Computed values

[DFT (r2SCAN)] V_O+F near the SiO2/Si0.75Ge0.25(001) interface, with the Si0.75Ge0.25 strained to Si, a-SiO2 side of interface 1, d = 0.4 Å (remark: one site in one model; its depth differs with its charge; not checked against measurements): energy gained by binding F, relative to interstitial F 5.3 Å into a-SiO2, for EF at the centre of the Si0.75Ge0.25 gap = 0.79 eV, F dissociation energy to an interstitial site 5.3 Å into a-SiO2, EF at the Si0.75Ge0.25 CBM (positive if bound) = 0.51 eV